At the ωB97M-V/C-PCM//B3LYP-D4 level, the aqueous cleavage of the Hf-O bond of Hf(OSiH3)2(OH)-OSiH3 (a cluster model of a silicate of Hf) by HF2⁻ (3 further explicit waters, etchant at 1 mol/L, a path on which the metal first binds the new group) (remark: this method missed its lab check; the change with temperature is unreliable; the metal has fewer neighbors than in many solids, so may react far more easily than its film; the metal may hold too few waters; ωB97M-V's barriers on metals are below measured ones; forms with a further bridge, which can be much lower, were left out) shows a per-bond log10 TST rate (rate in s⁻¹) for 1 M etchant at T = 80 °C of 1.7.